EAM (force field) run on MoPd3 (space group P63/mmc) (remark: without LO-TO splitting) finished: highest Γ-point phonon frequency = 195 cm⁻¹
DFT-HSE06 run on Li2MgBr4 (space group Cmmm), -0.8% uniaxial strain along [010] finished: atomic volume = 23.7 Å^3/atom